r2SCAN+rVV10 gives the band of the torsion of OH bonded to Si (mixed with the bend of OH bonded to Hf; the higher in wavenumber of 2 such; one mode per cell) at the reacting site before the step O-Hf(C5H5)(OH)2* + H2O → O-Hf(OH)3* + CpH (earlier: HfCp(NMe2)3 binds at O-H and loses NMe2 as HNMe2, then H2O replaces the grafted group's NMe2 with OH, releasing HNMe2 (twice)) on α-cristobalite SiO2(101) with 4.9 single silanols per nm² (1.6 nm² cell) (remark: such values missed their lab check in r2SCAN+rVV10) a harmonic vibrational frequency of 870 cm⁻¹.

PBEsol gives the band of the C-H stretch of CH bonded to two C and Pt (3 modes per cell) at the reacting site after the step Pt(MeCp)Me3 → C9H15Pt* + H* (Pt(MeCp)Me3 dissociates at a C-H bond of the ring's methyl) on Ir(111)-(2×2)-O (fcc hollow, 1/4 ML) (A_cell = 1.0 nm²) (remark: such values missed their lab check in r2SCAN+rVV10; the product may have lower forms) a mean harmonic wavenumber weighted by IR intensity of 3150 cm⁻¹.

r2SCAN+rVV10 gives the band of the bend of GeH bonded to Ge and two Si (2 modes per cell) at the reacting site after the step O-H* + Hf(NMe2)4 → O-Hf(NMe2)3* + HNMe2 on Si0.5Ge0.5(100) with OH bonded to each dimer's Si and H bonded to its Ge, alternating from side to side along the dimer row (A_cell = 1.2 nm²) (remark: one random arrangement of the alloy; the product may have lower forms) a mean harmonic wavenumber weighted by IR intensity of 568 cm⁻¹ and a harmonic frequency with H replaced by D of 406 cm⁻¹.

PBEsol at r2SCAN's lattice predicts that a carbon substitutional on arsenic neighboring antisite gallium on the arsenic sublattice in GaAs (charge -1, Cs symmetry, local vibrational mode: the 2nd highest of 3) (remark: the structure may be metastable in r2SCAN; may depend on the cell's size and k-points) has a harmonic frequency of 555 cm⁻¹.

r2SCAN predicts that a carbon substitutional on boron neighboring a boron monovacancy in h-BN (at the measured lattice, charge -1, Cs symmetry, local vibrational mode: the only one, mainly a stretch of N-C) has a harmonic frequency of 1662 cm⁻¹, a harmonic vibrational wavenumber after ¹²C → ¹³C isotopic substitution of the defect's C of 1632 cm⁻¹ and a harmonic vibrational frequency with one ¹⁴N atom 1.27 Å from the defect's C replaced by ¹⁵N of 1642 cm⁻¹.

r2SCAN gives an aluminum substitutional on lanthanum neighboring a nitrogen substitutional on oxygen in hexagonal La2O3 [P-3m1, no. 164] (charge +2, at a 4-fold site of O, C1 symmetry, local vibrational mode: the 4th highest of 5) (remark: its lab check passed, but had no case like this) a harmonic frequency of 648 cm⁻¹.

r2SCAN+rVV10 gives a gain peak (mostly the C-H stretch of CH bonded to two C and Ru) in the infrared difference spectrum (after less before, reacting groups only, field normal to the surface, 20 cm-1 line width) of the step RuCp2 → C10H9Ru* + H* (RuCp2 dissociates at a C-H bond of a ring) on Ru(0001)-(2×2)-O (hcp hollow, 1/4 ML) (A_cell = 1.0 nm²) (remark: such values missed their lab check in r2SCAN+rVV10; the product may have lower forms) a harmonic vibrational frequency of 3231 cm⁻¹.

rev-vdW-DF2 gives the band of the skeletal bend at CH bonded to two C and Rh (mixed with the skeletal bend at Rh bonded to two C and 9 Rh; bend of CH bonded to two C and Rh; the highest in wavenumber of 3 such; one mode per cell) at the reacting site after the step RuCp2 → Ru(C5H5)* + C5H5* on bare Rh(111) (1.0 nm² cell) (remark: such values missed their lab check in r2SCAN+rVV10; the product may have lower forms) a harmonic vibrational frequency of 748 cm⁻¹.

PBEsol at r2SCAN's lattice gives an aluminum substitutional on silicon neighboring a nitrogen substitutional on oxygen in ZrSiO4 [I41/amd, no. 141] (charge +3, C1 symmetry, local vibrational mode: the only one, mainly a stretch of O-N) (remark: its lab check passed, but had no case like this) a harmonic frequency of 1766 cm⁻¹.

RPBE at r2SCAN's lattice gives a nitrogen substitutional on oxygen neighboring a tungsten substitutional on hafnium in ordered Hf0.5Zr0.5O2 [Pc, no. 7] (polar orthorhombic phase, Hf and Zr in alternate (001) planes, charge +3, at a 3-fold site of O, C1 symmetry, local vibrational mode: the 2nd highest of 2) (remark: its lab check passed, but had no case like this; the structure may be metastable in r2SCAN; may lie within the host's longitudinal optical band) a harmonic frequency of 809 cm⁻¹.

PBEsol at r2SCAN's lattice predicts that a boron substitutional on aluminum neighboring a nitrogen monovacancy in AlN (charge +1, Cs symmetry, local vibrational mode: the 2nd highest of 2) (remark: may lie within the host's longitudinal optical band) has a harmonic frequency of 961 cm⁻¹.

PBEsol gives the band of the antisymmetric Si-O stretch of O bonded to Ga and Si (mixed with the Ga-O stretch of O bonded to Ga and Si; one mode per cell) at the reacting site after the step O-H* + O-SiH2(NHtBu)* → (O)2SiH2* + tBuNH2 (earlier: SiH2(NHtBu)2 binds at O-H and loses NHtBu as tBuNH2) on amorphous InGaZnO4 slab bearing 6.9 OH per square nanometer of surface (A_cell = 1.2 nm²) (remark: such values missed their lab check in r2SCAN+rVV10; one small patch, and a learned potential made the glass; the product may have lower forms) a harmonic vibrational frequency of 948 cm⁻¹.